Formula & Space group & System & Theory & Remark & Result \\
\hline
WTi2C2Si & P3m1 & neutral Si-on-W antisite (3-fold site), 48-atom cell & r²SCAN & - & density of states within about 0.4 eV of the Fermi energy 0.348 states/eV per atom \\
CaMgAl$_{4}$ & F$\bar{4}$3m & cadmium-on-aluminum substitution, 3.12% Cd doping & GGA-PBEsol & - & density of states within about 0.4 eV of the Fermi energy 0.521 states/eV per atom \\
SrAgSi & I$\bar{4}$m2 & neutral antisite silicon on the silver sublattice, cell size N$_{atoms}$ = 30 & HSEsol & - & density of states within about 0.4 eV of the Fermi energy 0.413 states/eV per atom \\
PtPd$_{3}$Te$_{2}$Se$_{6}$ & P1 & - & DFT-LDA & - & density of states within about 0.4 eV of the Fermi energy 0.416 states/eV per atom \\
khatyrkite (Al$_{2}$Cu) & - & lithium-on-aluminum substitution, 3.12% Li doping & HSE & - & density of states within about 0.4 eV of the Fermi energy 0.281 states/eV per atom \\
ordered Ge$_{0.5}$Si$_{4.5}$C & Pmm2 & - & GFN1-xTB (tight binding) & - & density of states within about 0.4 eV of the Fermi energy 0.067 states/eV per atom \\
Ir$_{2}$Al$_{3}$ & P$\bar{3}$m1 & neutral interstitial krypton atom, cell size N$_{atoms}$ = 45 & r2SCAN+SOC & - & density of states within about 0.4 eV of the Fermi energy 0.360 states/eV per atom \\
Pt2AgCuAl4 & Pmm2 & Cd substituting for Al (site 4 of 4), 1 in 16 & WC & - & density of states within about 0.4 eV of the Fermi energy 0.255 states/eV per atom \\
Ni$_{3}$Au$_{3}$InSn$_{5}$ & P3m1 & - & AM05 & - & density of states within about 0.4 eV of the Fermi energy 0.457 states/eV per atom \\
alpha-Ta$_{2}$C & P$\bar{3}$m1 & bismuth-on-tantalum substitution, substituted fraction x = 1/18 & DFT-LDA & - & density of states within about 0.4 eV of the Fermi energy 0.312 states/eV per atom \\
CaZn$_{3}$Ga & I4mm & tin-on-gallium substitution, substituted fraction x = 1/5 & r²SCAN & - & density of states within about 0.4 eV of the Fermi energy 0.367 states/eV per atom \\
NbTa$_{5}$W$_{3}$ & Imm2 & - & GGA-PBEsol & - & density of states within about 0.4 eV of the Fermi energy 0.936 states/eV per atom; mixing energy relative to NbW$_{8}$ and NbTa$_{8}$ in the I4/mmm structure -54.14 meV atom⁻¹ \\
AgAl4 & I4/mmm & Li substituting for Ag, 1 in 5 & WC & doubtful & density of states within about 0.4 eV of the Fermi energy 0.335 states/eV per atom \\
Mg$_{4}$CuSe$_{5}$ & Immm & - & revTPSS & - & density of states within about 0.4 eV of the Fermi energy 0.334 states/eV per atom \\
tetragonal YMn₂B₂ & I4/mmm, #139 & neutral antisite Y on the Mn sublattice, supercell size: 25 atoms & HSEsol & - & density of states within about 0.4 eV of the Fermi energy 0.327 states/eV per atom; spin polarization near E$_{F}$ -4.26 %; total spin moment per cell 24.07 μ_B; largest local spin magnetic moment μ$_{spin}$ 3.128 μ_B \\
Au3In3BiSb2 & P3m1 & Pt substituting for Au (next to 4 In and 4 Sb), 1 in 12 & r2SCAN+SOC & doubtful & density of states within about 0.4 eV of the Fermi energy 0.402 states/eV per atom \\